DFT results

Formula	Space group	System	Method	Remark	Result
the gas-phase abstraction TiI4 + SiCl3 → TiI3 + SiCl3I	-	-	ωB97X-D3(BJ)	-	Ti–I interatomic distance for the bond that reacts in the first reactant 2.49 angstrom; Ti–I Mayer bond order in the first reactant (reacting bond) 1.33; Ti Hirshfeld charge (first reactant) 0.17 e
Si(110):H (1 H per top Si)	-	etch step (*Si)(*SiH)2SiCl + HCl(g) → (*SiH)2SiCl2 + *SiH (HCl breaking the Si-Si back bond), 1.25 nm² cell	HSE06-D3(BJ)//r²SCAN+rVV10 with a CCSD(T) cluster correction	not checked against measurements	adsorption energy E_ads before reaction (negative = exothermic) -0.17 eV; reaction energy ΔEr (product relative to isolated reactants) -0.39 eV
monoclinic HfO2	P21/c	Cr on Hf's site, charge +1, spin 1/2, about C1 symmetry, nucleus: Cr with 6 O at 1.64 to 2.22 Å, part of the defect and with the most spin	r²SCAN on HSE06 geometries	transition-metal guests' couplings missed their lab check; the orbital term is left out, and may be large; in a test radical the isotropic part was over 25% off the all-electron value	axial part (A∥ − A_iso)/2 of the ⁵³Cr hyperfine tensor 25.1 MHz
near-interface Si dangling bond with three C back-bonds at nitrided SiO₂ on polar-face 4H-SiC	-	0.7 Å into the 4H-SiC from interface 1, the Si face, (0001), of 4H-SiC against nitrided SiO2, total charge +1, reaction: Si-H + H in a bond of the channel → bare Si + H2	HISS + transition-state theory with a kT/h prefactor	one path at one site in one model; the bonds that change differ from those named; the same calculation in HSE06 missed its lab check	log10(k_forward [s⁻¹]), ZPE included, at 125 °C 4.8; log10(k_forward [s⁻¹]), ZPE included, at 400 °C 8.3; log10(k_rev/s⁻¹) with zero-point energy correction at 125 °C -2.0; log10(k_rev/s⁻¹) with zero-point energy correction at 400 °C 4.3
gas-phase reaction Al(C2H5)2(dmap) → Al(C2H5)2 + dmap	-	dmap: 1-dimethylamino-2-propoxide	a collision-limit estimate on ωB97M-V//PBE0-D3(BJ) with Lindemann falloff	not checked against measurements	upper-limit log10 k (k in s⁻¹) at 300 °C with 100 Pa of N₂ as bath gas -31.5
free-standing InSe monolayer with S at the Se site	-	-	hybrid DFT (HSE06)	a lower bound, as the guest's own compounds aren't counted; not checked against measurements	zero-charge defect formation energy, indium-rich growth conditions, α phase of sulfur as reference -1.29 eV; zero-charge defect formation energy, selenium-rich growth conditions, α phase of sulfur as reference 0.00 eV
beta-Si3N4	P63/m	B on Si's site next to P on Si's site, charge +1, spin 1/2, about C1 symmetry, nucleus: P with 4 N at 1.65 to 1.67 Å, part of the defect, 4.1 Å from the atom with the most spin	PBEsol on HSE06 geometries	-	spin density integrated over the atom's Voronoi cell -0.001 electrons
dried amorphous SiO2, with strained, exposed Si and 1.4 free OH per nm²	-	reaction Ge2H6 → GeH3* + GeH3* (opening one of the surface's Si-O bonds), 1.45 nm² cell	HSE06-D3(BJ)//r²SCAN+rVV10	not checked against measurements; one patch of a glass that a learned potential made; the slab has a lower form	ΔEr for forming the adsorbed products from the non-interacting reactants -0.66 eV
water-solvated [Hg(C₂O₄)(H₂O)₃] complex	-	distorted square pyramidal, singlet, ligand bound by 2 carboxyl O; ligand, in any protonation state: oxalate	B3LYP-D4/C-PCM with no outer waters	-	Hg–O(carboxy) bond length, shortest 2.276 angstrom; largest distance from Hg to a coordinated carboxyl O atom 2.282 angstrom; shortest Hg–OH2 bond length 2.354 angstrom; length of the longest mercury–water bond 2.422 angstrom
polar orthorhombic (Pca21) Hf0.5Zr0.5O2 with Al on 6.25% of the cation sites, Ge on 3.12% of the cation sites and compensating vacancies on 1.56% of the O sites	-	stress-free, one quasi-random Zr15Hf14Al2GeO63 cell, uniform polarization reversal with oxygen crossing the cation planes, through Pbcm	r²SCAN+rVV10	-	volume per cation site at the transition state 32.29 Å^3; computed E_gap (at the transition state) 3.69 eV
gaseous GeCl2(OH2)	-	name: aquadichlorogermanium	ωB97X-D3(BJ)	-	distance between the central Ge atom and a coordinating Cl atom 2.228 angstrom; distance between the germanium and oxygen atoms 2.276 angstrom; Cl–Ge–Cl interatomic angle 99 degrees; chlorine–germanium–oxygen angle 85 degrees
gas-phase reaction e + TaHF₂ → TaHF + F⁺ + 2e	-	-	ωB97M-V//ωB97X-D3(BJ)	not checked against measurements; a ground state's spin is unsure	thermodynamic threshold energy at 0 K 24.37 eV
an O vacancy near the interface of amorphous SiO2 on amorphous InGaZnO4 (model 2)	-	3.2 Å into the amorphous InGaZnO4 from interface 1	DFT (r2SCAN)	one site in one model; one charge is only metastable; the glass itself may hold the carrier; a nearby site is lower; a lower state of another sort isn't counted; a lower structure may be missing; the same calculation in HSE06 missed its lab check	(+2/+1) charge transition level above the VBM of amorphous InGaZnO₄ 1.61 eV
bare Pt(111)	-	ordered monolayer of the thiol C6H6S (R-SH → RS* + ½ H2, R = phenyl), 5 molecules per nm², 2 per cell	rev-vdW-DF2	this kind of calculation missed its lab check; such tilts were far too large	average cant angle of the tails, measured from the surface normal 31 degrees
gas-phase reaction Hf(NHMe)(OMe)3 → HfH(OMe)3 + HN=CH2	-	-	r²SCAN-D4//PBE0-D3(BJ)	not checked against measurements; the saddle lies below the separated products	HTS − H_reactants at 298 K, single step 173.3 kJ mol⁻¹
F⁻ formation from gaseous CoF₂ by electron-induced ion-pair dissociation, leaving CoF⁺	-	-	B2GP-PLYP-D3(BJ)//ωB97X-D3(BJ)	not checked against measurements	thermodynamic threshold energy at 0 K 10.63 eV